First-principles data

- Bi₂ICl [C2/m], temperature: 600, bands: hse06, doping: 20: Boltzmann transport with scattering in proportion to the density of states (r²SCAN's bands fitted to HSE06's, with spin-orbit coupling) S (n-type, 10²⁰ cm⁻³, 600 K, τ ∝ 1/DOS) -19 μV/K, S (p = 10²⁰ cm⁻³, T = 600 K, τ⁻¹ ∝ DOS) 25 μV/K
- PbTe [P6₃/mmc], temperature: 600, bands: hse06, doping: 20: Boltzmann transport with scattering in proportion to the density of states (r²SCAN's bands fitted to HSE06's, with spin-orbit coupling) S (n-type, 10²⁰ cm⁻³, 600 K, τ ∝ 1/DOS) 11 μV/K, S (p = 10²⁰ cm⁻³, T = 600 K, τ⁻¹ ∝ DOS) -64 μV/K